Calculations on InHf2NbO8 (P1) with r2SCAN meta-GGA yield a theoretical band-gap energy of 3.64 eV. With HSE06 hybrid DFT, we obtain for K3MoReO8 (R3m) a theoretical smallest valence-to-conduction band separation at the same k-point of 4.64 eV.